{"compound": "orthorhombic Sr₂Ca₄SnGeO₂", "space_group": "Cmmm", "method": "SevenNet-0 (machine-learned potential)", "arithmetic mean of the Voigt and Reuss shear moduli [GPa]": 28.28, "VRH Young's modulus [GPa]": 71.45, "highest phonon frequency at q = 0 for the cell used in the calculation [cm⁻¹]": 328.6, "mixing energy relative to Sr₆SnGeO₂ and Ca₆SnGeO₂ in the P4/mmm structure [meV atom⁻¹]": 8.173, "polycrystalline Poisson's ratio ν (Hill average)": 0.263, "vL (polycrystal) [km s⁻¹]": 4.746}
{"compound": "rhombohedral AlGaN₂", "space_group": "R3̄m", "method": "PET-OMat-S (machine-learned potential)", "arithmetic mean of the Voigt and Reuss shear moduli [GPa]": 155.3, "VRH Young's modulus [GPa]": 375.0, "polycrystalline Poisson's ratio ν (Hill average)": 0.207, "vL (polycrystal) [km s⁻¹]": 8.586, "polycrystalline shear wave velocity [km s⁻¹]": 5.217, "elastic Debye temperature θD [K]": 822.8}
{"compound": "Ru2GeSi", "space_group": "P21", "method": "GGA-PBE", "arithmetic mean of the Voigt and Reuss shear moduli [GPa]": 89.95, "VRH Young's modulus [GPa]": 232.9}
{"compound": "In4Se3S", "space_group": "Cm", "method": "PET-MAD-S 1.6+D3(BJ) (machine-learned potential)", "arithmetic mean of the Voigt and Reuss shear moduli [GPa]": 16.10, "VRH Young's modulus [GPa]": 41.02, "polycrystalline Poisson's ratio ν (Hill average)": 0.274}
{"compound": "tetragonal K₃NaSe₂", "space_group": "P4̄m2", "method": "GGA-PBE", "arithmetic mean of the Voigt and Reuss shear moduli [GPa]": 6.86, "VRH Young's modulus [GPa]": 18.21, "highest phonon frequency at q = 0 for the cell used in the calculation [cm⁻¹]": 164.3, "mixing energy relative to K₂Se and Na₂Se in the Fm3̄m structure [meV atom⁻¹]": 31.32}
{"compound": "tetragonal diplatinum silicide", "method": "PET-OMAD-S (machine-learned potential)", "remark": "doubtful", "arithmetic mean of the Voigt and Reuss shear moduli [GPa]": 40.39, "VRH Young's modulus [GPa]": 114.2, "single-crystal elastic constant C11 [GPa]": 285.3, "single-crystal elastic constant C12 [GPa]": 174.8, "single-crystal elastic constant C13 [GPa]": 204.4, "single-crystal elastic constant C33 [GPa]": 260.1}
{"compound": "zinc-blende SiGe", "space_group": "F4̄3m", "method": "SevenNet-l3i5 (machine-learned potential)", "arithmetic mean of the Voigt and Reuss shear moduli [GPa]": 39.84, "VRH Young's modulus [GPa]": 102.3, "single-crystal elastic constant C11 [GPa]": 122.8, "single-crystal elastic constant C12 [GPa]": 57.33, "single-crystal elastic constant C44 [GPa]": 45.45, "polycrystalline Poisson's ratio ν (Hill average)": 0.284}
{"compound": "HfZr4N5", "space_group": "R-3m", "method": "PET-OMat-S (machine-learned potential)", "arithmetic mean of the Voigt and Reuss shear moduli [GPa]": 130.3, "VRH Young's modulus [GPa]": 330.7, "single-crystal elastic constant C11 [GPa]": 403.4, "single-crystal elastic constant C12 [GPa]": 143.3, "single-crystal elastic constant C13 [GPa]": 170.8, "single-crystal elastic constant C33 [GPa]": 371.8}
{"compound": "trigonal Cd₅HgS₂Se₄", "space_group": "P3m1", "method": "PET-MAD-S 1.6 (machine-learned potential)", "arithmetic mean of the Voigt and Reuss shear moduli [GPa]": 15.97, "VRH Young's modulus [GPa]": 43.39, "single-crystal elastic constant C11 [GPa]": 74.37, "single-crystal elastic constant C12 [GPa]": 41.53, "single-crystal elastic constant C13 [GPa]": 37.08, "single-crystal elastic constant C33 [GPa]": 80.82}
{"compound": "tetragonal ScGaN₂", "space_group": "P4/mmm", "method": "MACE-MPA-0 (machine-learned potential)", "arithmetic mean of the Voigt and Reuss shear moduli [GPa]": 111.1, "VRH Young's modulus [GPa]": 279.4, "single-crystal elastic constant C11 [GPa]": 386.6, "single-crystal elastic constant C12 [GPa]": 67.92, "single-crystal elastic constant C13 [GPa]": 131.1, "single-crystal elastic constant C33 [GPa]": 296.4}
{"compound": "rhombohedral Nb₂MoCo₉", "space_group": "R3m", "method": "SevenNet-l3i5 (machine-learned potential)", "arithmetic mean of the Voigt and Reuss shear moduli [GPa]": 60.74, "VRH Young's modulus [GPa]": 166.9, "single-crystal elastic constant C11 [GPa]": 308.5, "single-crystal elastic constant C12 [GPa]": 194.5, "single-crystal elastic constant C13 [GPa]": 160.5, "single-crystal elastic constant C33 [GPa]": 345.2}
{"compound": "monoclinic MgCd₇S₄Te₂Se₂", "space_group": "Pm", "method": "PET-MAD-S 1.6+D3(BJ) (machine-learned potential)", "arithmetic mean of the Voigt and Reuss shear moduli [GPa]": 15.15, "VRH Young's modulus [GPa]": 41.40, "highest phonon frequency at q = 0 for the cell used in the calculation [cm⁻¹]": 329.0, "mixing energy relative to Cd₄S₂TeSe and Mg₄S₂TeSe in the Pm structure [meV atom⁻¹]": -1.319, "polycrystalline Poisson's ratio ν (Hill average)": 0.366, "vL (polycrystal) [km s⁻¹]": 3.761}
{"compound": "cubic ScAl₃N₄", "space_group": "Pm3̄m", "method": "MACE-MPA-0 (machine-learned potential)", "arithmetic mean of the Voigt and Reuss shear moduli [GPa]": 150.5, "VRH Young's modulus [GPa]": 368.2, "mixing energy relative to ScN and AlN in the Fm3̄m structure [meV atom⁻¹]": 188.0, "polycrystalline Poisson's ratio ν (Hill average)": 0.224, "vL (polycrystal) [km s⁻¹]": 10.29, "polycrystalline shear wave velocity [km s⁻¹]": 6.137}
{"compound": "monoclinic BiSb₃Se₄Te₂", "space_group": "Pm", "method": "PET-MAD-S 1.6+D3(BJ) (machine-learned potential)", "arithmetic mean of the Voigt and Reuss shear moduli [GPa]": 18.80, "VRH Young's modulus [GPa]": 47.70}
{"compound": "monoclinic In₄AsP₃", "space_group": "Cm", "method": "PET-OMat-S (machine-learned potential)", "arithmetic mean of the Voigt and Reuss shear moduli [GPa]": 29.40, "VRH Young's modulus [GPa]": 74.77, "highest phonon frequency at q = 0 for the cell used in the calculation [cm⁻¹]": 302.7, "mixing energy relative to InP and InAs in the P63mc structure [meV atom⁻¹]": 5.675}
{"compound": "monoclinic Mg₄I₅Br₃", "space_group": "Cm", "method": "PET-OMAD-S+D3(BJ) (machine-learned potential)", "arithmetic mean of the Voigt and Reuss shear moduli [GPa]": 14.56, "VRH Young's modulus [GPa]": 36.41, "highest phonon frequency at q = 0 for the cell used in the calculation [cm⁻¹]": 284.0, "mixing energy relative to MgBr₂ and MgI₂ in the P3̄m1 structure [meV atom⁻¹]": 11.68, "polycrystalline Poisson's ratio ν (Hill average)": 0.251}
{"compound": "monoclinic ZrSn₂GeO₈", "space_group": "Pm", "method": "SevenNet-l3i5 (machine-learned potential)", "arithmetic mean of the Voigt and Reuss shear moduli [GPa]": 87.99, "VRH Young's modulus [GPa]": 227.9, "highest phonon frequency at q = 0 for the cell used in the calculation [cm⁻¹]": 735.5, "mixing energy relative to Sn₃GeO₈ and Zr₃GeO₈ in the P2/m structure [meV atom⁻¹]": 0.474}
{"compound": "monoclinic Hf₃Ti₃Mo₂N₄", "space_group": "C2", "method": "PET-OMAD-S (machine-learned potential)", "arithmetic mean of the Voigt and Reuss shear moduli [GPa]": 84.07, "VRH Young's modulus [GPa]": 219.2, "highest phonon frequency at q = 0 for the cell used in the calculation [cm⁻¹]": 650.9, "mixing energy relative to Ti₃MoN₂ and Hf₃MoN₂ in the Imm2 structure [meV atom⁻¹]": 17.27, "polycrystalline Poisson's ratio ν (Hill average)": 0.304, "vL (polycrystal) [km s⁻¹]": 5.556}
{"compound": "monoclinic Lu₄SO₅", "space_group": "C2", "method": "MACE-MPA-0+D3(BJ) (machine-learned potential)", "arithmetic mean of the Voigt and Reuss shear moduli [GPa]": 48.68, "VRH Young's modulus [GPa]": 129.1, "highest phonon frequency at q = 0 for the cell used in the calculation [cm⁻¹]": 576.7, "mixing energy relative to Lu₂S₃ and Lu₂O₃ in the R3̄c structure [meV atom⁻¹]": 96.68, "polycrystalline Poisson's ratio ν (Hill average)": 0.326, "vL (polycrystal) [km s⁻¹]": 4.541}
{"compound": "orthorhombic NiAg₂Al₅", "space_group": "Pmm2", "method": "MACE-MPA-0 (machine-learned potential)", "arithmetic mean of the Voigt and Reuss shear moduli [GPa]": 27.68, "VRH Young's modulus [GPa]": 75.54}
{"compound": "hexagonal V₄Sn₃GeH₄", "space_group": "P6̄m2", "method": "MACE-MPA-0 (machine-learned potential)", "remark": "doubtful: it relaxed to a cell whose proportions differ from the given one's by over 8%", "arithmetic mean of the Voigt and Reuss shear moduli [GPa]": 49.71, "VRH Young's modulus [GPa]": 129.7, "single-crystal elastic constant C11 [GPa]": 177.2, "single-crystal elastic constant C12 [GPa]": 79.33, "single-crystal elastic constant C13 [GPa]": 74.69, "single-crystal elastic constant C33 [GPa]": 181.3}
{"compound": "monoclinic Ga₃AlAs₃Sb", "space_group": "Cm", "method": "MACE-MPA-0 (machine-learned potential)", "arithmetic mean of the Voigt and Reuss shear moduli [GPa]": 28.94, "VRH Young's modulus [GPa]": 74.59, "polycrystalline Poisson's ratio ν (Hill average)": 0.289, "hardness (Vickers, empirical estimate) [GPa]": 4.370, "vL (polycrystal) [km s⁻¹]": 4.489, "polycrystalline shear wave velocity [km s⁻¹]": 2.447}
{"compound": "trigonal PbCdSnTe₃", "space_group": "P3m1", "method": "PET-MAD-S 1.6 (machine-learned potential)", "arithmetic mean of the Voigt and Reuss shear moduli [GPa]": 16.79, "VRH Young's modulus [GPa]": 44.41, "single-crystal elastic constant C11 [GPa]": 60.85, "single-crystal elastic constant C12 [GPa]": 32.30, "single-crystal elastic constant C13 [GPa]": 31.83, "single-crystal elastic constant C33 [GPa]": 61.89}
{"compound": "Cd2STe", "space_group": "P3m1", "method": "GGA-PBEsol", "remark": "doubtful", "arithmetic mean of the Voigt and Reuss shear moduli [GPa]": 12.76, "VRH Young's modulus [GPa]": 35.17, "single-crystal elastic constant C11 [GPa]": 64.99, "single-crystal elastic constant C12 [GPa]": 42.49, "single-crystal elastic constant C13 [GPa]": 34.75, "single-crystal elastic constant C33 [GPa]": 78.86}
{"compound": "trigonal Mo₄Al₂CN", "space_group": "P3̄m1", "method": "MACE-MPA-0 (machine-learned potential)", "arithmetic mean of the Voigt and Reuss shear moduli [GPa]": 83.60, "VRH Young's modulus [GPa]": 218.6, "single-crystal elastic constant C11 [GPa]": 277.5, "single-crystal elastic constant C12 [GPa]": 106.8, "single-crystal elastic constant C13 [GPa]": 162.7, "single-crystal elastic constant C33 [GPa]": 305.2}
{"compound": "tetragonal Fe₂Co₂Ni₃Pt", "space_group": "I4mm", "method": "EAM (force field)", "arithmetic mean of the Voigt and Reuss shear moduli [GPa]": 56.10, "VRH Young's modulus [GPa]": 151.8, "highest phonon frequency at q = 0 for the cell used in the calculation [cm⁻¹]": 304.9}
{"compound": "α-magnesium hydride", "method": "r²SCAN", "arithmetic mean of the Voigt and Reuss shear moduli [GPa]": 38.47, "VRH Young's modulus [GPa]": 93.27, "single-crystal elastic constant C11 [GPa]": 77.90, "single-crystal elastic constant C12 [GPa]": 39.00, "single-crystal elastic constant C13 [GPa]": 29.83, "single-crystal elastic constant C33 [GPa]": 144.5}
{"compound": "FeCoNi", "space_group": "Imm2", "method": "MEAM (force field)", "arithmetic mean of the Voigt and Reuss shear moduli [GPa]": 75.89, "VRH Young's modulus [GPa]": 202.1, "polycrystalline Poisson's ratio ν (Hill average)": 0.332, "vL (polycrystal) [km s⁻¹]": 5.971, "polycrystalline shear wave velocity [km s⁻¹]": 2.997, "elastic Debye temperature θD [K]": 445.1, "measured": "FeCoNi (Fm-3m): shear modulus 60 GPa (polycrystal), Young's modulus 162 GPa (polycrystal), Poisson's ratio 0.35 (polycrystal)"}
{"compound": "Au3In2Ga4", "space_group": "P-3m1", "method": "MACE-MPA-0 (machine-learned potential)", "arithmetic mean of the Voigt and Reuss shear moduli [GPa]": 13.39, "VRH Young's modulus [GPa]": 37.41, "single-crystal elastic constant C11 [GPa]": 81.92, "single-crystal elastic constant C12 [GPa]": 51.61, "single-crystal elastic constant C13 [GPa]": 49.53, "single-crystal elastic constant C33 [GPa]": 81.97}
{"compound": "rhombohedral CdCoC₂O₆", "space_group": "R3̄", "method": "PET-OMat-S (machine-learned potential)", "arithmetic mean of the Voigt and Reuss shear moduli [GPa]": 41.87, "VRH Young's modulus [GPa]": 110.5, "highest phonon frequency at q = 0 for the cell used in the calculation [cm⁻¹]": 1364, "mixing energy relative to CdCO₃ and CoCO₃ in the R3̄c structure [meV atom⁻¹]": -1.823, "polycrystalline Poisson's ratio ν (Hill average)": 0.320, "vL (polycrystal) [km s⁻¹]": 5.943}
{"compound": "monoclinic Sc₃Al₂N₅", "space_group": "C2/m", "method": "PET-MAD-S 1.6 (machine-learned potential)", "arithmetic mean of the Voigt and Reuss shear moduli [GPa]": 169.4, "VRH Young's modulus [GPa]": 401.3, "highest phonon frequency at q = 0 for the cell used in the calculation [cm⁻¹]": 709.0, "polycrystalline Poisson's ratio ν (Hill average)": 0.184, "vL (polycrystal) [km s⁻¹]": 10.15, "polycrystalline shear wave velocity [km s⁻¹]": 6.315}
{"compound": "cubic Y₄P₂Se₃", "space_group": "P4̄3m", "method": "PET-MAD-S 1.6 (machine-learned potential)", "arithmetic mean of the Voigt and Reuss shear moduli [GPa]": 5.97, "VRH Young's modulus [GPa]": 17.18, "single-crystal elastic constant C11 [GPa]": 78.09, "single-crystal elastic constant C12 [GPa]": 32.39, "single-crystal elastic constant C44 [GPa]": 1.27, "polycrystalline Poisson's ratio ν (Hill average)": 0.440}